Simulation summary

interstitial O in a stack of monoclinic HfO2(010) between Mo(110) electrodes, 3.4 Å inside the electrode from interface 1, 9.4×10¹³ per cm² / LAK (remark: one site in one model; only its sign was checked against measurements) / electron barrier shift (positive for an increase in effective work function) 0.01 eV
La on Al's site in a stack of amorphous Al2O3 between TiN(001) electrodes, 3.0 Å from the electrode's outer plane at interface 1, at a site bonded to 4 O, 8.6×10¹³ per cm² / HSE06 (remark: one site in one model; includes a wider rearrangement of the stack; only its sign was checked against measurements) / electron barrier shift (positive for an increase in effective work function) 0.11 eV
O vacancy in a stack of amorphous Al2O3 sandwiched between Mo(110) electrodes, with an excess of 6.2 O per nm², interface 2, a-Al2O3 side, 3.9 Å from the electrode's surface plane, site bonded to 3 Al, 8.9×10¹³ /cm² / LAK (remark: one site in one model; includes a wider rearrangement of the stack; only its sign was checked against measurements) / electron barrier shift (positive for an increase in effective work function) -0.48 eV
interstitial O in a stack of orthorhombic Hf0.5Zr0.5O2 between TiN(111) electrodes, 1.4 Å from the electrode's outer plane at interface 1, 6.3×10¹³ per cm² / PBEsol (remark: one site in one model; the oxide holds a little charge at the Fermi level; only its sign was checked against measurements) / electron barrier shift (positive for an increase in effective work function) -0.02 eV